rVV10 gives At$_{2}$Cd (P4$_{2}$/nmc) a lowest ω$_{opt}$(Γ) (< 0 if imaginary) of 18.61 cm⁻¹.
PBEsol gives CaGeP$_{2}$ (I$\bar{4}$2d) a lowest ω$_{opt}$(Γ) (< 0 if imaginary) of 64.82 cm⁻¹.
HSE06 predicts that F$_{6}$FrPt (R$\bar{3}$m) (+1% (0001) biaxial strain) (remark: doubtful: the cell isn't fully relaxed) has a lowest ω$_{opt}$(Γ) (< 0 if imaginary) of 36.59 cm⁻¹.
PET-OMAD-S (machine-learned potential) gives Ga5As3Se3 (Pmm2) a lowest ω$_{opt}$(Γ) (< 0 if imaginary) of 43.42 cm⁻¹, a direction-averaged lattice contribution to the thermal conductivity at 300 K of 5.474 W/m-K and a lattice thermal conductivity (κ$_{xx}$ + κ$_{yy}$ + κ$_{zz}$)/3 at 300 K with one isotope per element of 5.595 W/m-K.
PBEsol predicts that Al$_{6}$As$_{5}$P (C222) has a lowest ω$_{opt}$(Γ) (< 0 if imaginary) of 88.47 cm⁻¹, a mean high-frequency relative permittivity of 9.325, a direction-averaged lattice contribution to the thermal conductivity at 300 K of 42.11 W/m-K, a lattice thermal conductivity (κ$_{xx}$ + κ$_{yy}$ + κ$_{zz}$)/3 at 300 K with one isotope per element of 42.11 W/m-K and a long-wavelength index of refraction (isotropic average) of 3.054.
HSE06 predicts that AsNbZr (I4/mmm) (-1.6% (001) biaxial strain) has a lowest ω$_{opt}$(Γ) (< 0 if imaginary) of 118.2 cm⁻¹.
PBEsol gives Au$_{2}$BaMgZn (I$\bar{4}$m2) a lowest ω$_{opt}$(Γ) (< 0 if imaginary) of 64.18 cm⁻¹, an e-ph resistivity at 300 K (I ∥ ab) of 14.46 μΩ·cm, a phonon-induced electrical resistivity in the c direction at 300 K of 24.89 μΩ·cm, a λ$_{e}$-ph of 0.324 and an electron mean free path λ (300 K) of 10.10 nm.
HSE06 gives Ba3In2As3P (C2) (at 2 GPa) a lowest ω$_{opt}$(Γ) (< 0 if imaginary) of 43.91 cm⁻¹.
HSE06 predicts that AlHfPt (P6$_{3}$/mmc) (in the TiPtAl lattice) has a lowest ω$_{opt}$(Γ) (< 0 if imaginary) of 96.87 cm⁻¹.
r2SCAN gives CsCdCl3 (P63/mmc) a lowest ω$_{opt}$(Γ) (< 0 if imaginary) of 25.25 cm⁻¹, a mean high-frequency relative permittivity of 2.825, a long-wavelength index of refraction (isotropic average) of 1.681 and a birefringence Δn (n$_{e}$ − n$_{o}$) of 0.055.
PET-OMAD-S+D3(BJ) (machine-learned potential) gives Mo2Se3Te (P-6m2) a lowest ω$_{opt}$(Γ) (< 0 if imaginary) of 22.92 cm⁻¹.
PBEsol predicts that CSi$_{7}$ (I$\bar{4}$2m) (under an applied pressure of 7.5 GPa) has a lowest ω$_{opt}$(Γ) (< 0 if imaginary) of 135.3 cm⁻¹, a direction-averaged lattice contribution to the thermal conductivity at 300 K of 69.64 W/m-K, a phonon thermal conductivity perpendicular to the c-axis at 300 K of 74.43 W/m-K, a lattice thermal conductivity in the c direction at 300 K of 60.07 W/m-K and a lattice thermal conductivity (κ$_{xx}$ + κ$_{yy}$ + κ$_{zz}$)/3 at 300 K with one isotope per element of 72.48 W/m-K.
HSE06 predicts that AsCuLa$_{2}$S$_{5}$ (Ima2) has a lowest ω$_{opt}$(Γ) (< 0 if imaginary) of -31.57 cm⁻¹.
PET-OMat-S (machine-learned potential) gives Ba$_{2}$FeO$_{3}$ (Immm) a lowest ω$_{opt}$(Γ) (< 0 if imaginary) of 86.74 cm⁻¹.
r2SCAN gives CsHgSe$_{3}$Y (Cmcm) a lowest ω$_{opt}$(Γ) (< 0 if imaginary) of 30.89 cm⁻¹, a direction-averaged lattice contribution to the thermal conductivity at 300 K of 0.883 W/m-K and a lattice thermal conductivity (κ$_{xx}$ + κ$_{yy}$ + κ$_{zz}$)/3 at 300 K with one isotope per element of 0.887 W/m-K.
PBEsol gives wurtzite HgTe a lowest ω$_{opt}$(Γ) (< 0 if imaginary) of 18.37 cm⁻¹ and a lattice thermal conductivity in the c direction at 300 K of 1.770 W/m-K. In the lab, HgTe (sphalerite, F-43m) shows a thermal conductivity of 2 W/(m K) (300 K).